r2SCAN run on Mo₃PtN (space group Pm3̄m, no. 221) finished: absorption cross section per unit volume of a small sphere in water from 400 to 700 nm = 12 μm²/μm³, absorption cross section per unit volume of a small sphere in water from 700 to 1350 nm = 3.7 μm²/μm³
r²SCAN+SOC run on MgS (space group P63mc) finished: hole-band spin splitting = 0.00 meV, conduction band spin-splitting energy = 0.00 meV
r²SCAN+rVV10 run on CaLa₂Te₂ (space group P4/mbm, no. 127) finished: 5p-projected electron count per Te site in the occupied bands = 4.5, centroid of the occupied Te 5p PDOS (E_F = 0) = -4.24 eV
r2SCAN run on ZrSiSe (space group P4/nmm) finished: 4d-projected electron count per Zr site in the occupied bands = 3.0, centroid of the occupied Zr 4d PDOS (E_F = 0) = -3.27 eV, 3p-projected electron count per Si site in the occupied bands = 2.8, 4p-projected electron count per Se site in the occupied bands = 4.5, centroid of the occupied Se 4p PDOS (E_F = 0) = -3.95 eV
r²SCAN+rVV10 run on RbYbI₃ (space group Pnma, no. 62) finished: mean Bader basin volume V_Bader of Rb = 29.7 Å3, mean Bader basin volume V_Bader of Yb = 18.0 Å3, mean Bader basin volume V_Bader of I = 51.2 Å3
r²SCAN+rVV10 run on BaZnP (space group C2/m, no. 12) finished: Ba 5d partial density of states at the Fermi level per eV per Ba atom = 0.25, Zn 3d partial density of states at the Fermi level per eV per Zn atom = 0.003, P 3p partial density of states at the Fermi level per eV per P atom = 0.063
r2SCAN run on CaNiIO6 (space group P312) finished: electron band mass = 4.10 m_0
r2SCAN run on La3Au4In2 (space group C2/m) finished: 5s-projected electron count per In site in the occupied bands = 1.3, centroid of the occupied In 5s PDOS (E_F = 0) = -5.73 eV, 5p-projected electron count per In site in the occupied bands = 2.3, centroid of the occupied In 5p PDOS (E_F = 0) = -2.33 eV
r2SCAN run on Na₃NiMn₃S₈ (space group R3̄m, no. 166) finished: maximum ρλ over the transport axes = 118 ×10⁻¹⁶ Ω m², spin polarisation of the current = 13 %
r2SCAN run on antiperovskite Mn₃NiN (space group Pm3̄m, no. 221) finished: plasma energy = 3.00 eV, root mean square (RMS) electron velocity on the Fermi surface = 2.66 ×10⁵ m/s, resistivity–mean free path product (ρλ) = 15.7 ×10⁻¹⁶ Ω m²
r²SCAN+rVV10 run on CsMg₄AsP₂ (space group P4/mmm, no. 123) finished: EFG V_zz (P) = -0.99 ×10²¹ V/m², EFG asymmetry parameter η at the P site = 0.00
r2SCAN run on MgPd₅Se (space group P4/mmm, no. 123) finished: Im ε_inter at ħω = 3 eV = 12, Im ε_inter at ħω = 5 eV = 5.1